With HSE06, we obtain for LaLuS2 [R3m] (remark: doubtful: it includes the strain energy of another functional's geometry) a formation energy from the elements of -2.16 eV/atom. With r²SCAN, we obtain for CuAu2In [P4/mmm] a calculated band gap of 0.00 eV. Calculations on Ga5N4P [Imm2] with r²SCAN yield an atomic volume of 12.8 Å³ per atom. With PBEsol+DMFT, we obtain for Ca2CuO3 [Immm] (+2% biaxial strain parallel to (100)) a maximum dynamically screened moment of a d shell in the paramagnetic state of 0.770 Bohr magnetons and a maximum instantaneous local moment of a d shell of 0.913 Bohr magnetons. Calculations on Ti2Ag2InGa [P-6m2] with PBEsol (remark: without LO-TO splitting) yield a highest phonon wavenumber at q = 0 (without LO–TO splitting) of 221 1/cm. With PET-MAD-S 1.6 (machine-learned potential), we obtain for ordered SrS0.8Te0.2 [I4/m] an elastic stiffness constant C44 of 23.90 GPa, a highest Γ-point phonon frequency of the simulation cell of 237.2 1/cm, an isotropic Poisson ratio (VRH) of 0.234, a longitudinal acoustic velocity (polycrystalline average) of 4.790 km s⁻¹, a transverse sound velocity vt of the polycrystalline aggregate of 2.823 km s⁻¹ and a θD^el of 301.4 K. Calculations on Sc3InYN5 [R3m] with r²SCAN (remark: without LO-TO splitting) yield a highest phonon wavenumber at q = 0 (without LO–TO splitting) of 638 1/cm. With PBEsol, we obtain for PdAg [P-6m2] an elastic stiffness constant C13 of 105.0 GPa, an elastic stiffness constant C33 of 267.0 GPa, an elastic stiffness constant C44 of 39.55 GPa, an isotropic Poisson ratio (VRH) of 0.347, a longitudinal acoustic velocity (polycrystalline average) of 4.490 km s⁻¹ and a transverse sound velocity vt of the polycrystalline aggregate of 2.173 km s⁻¹.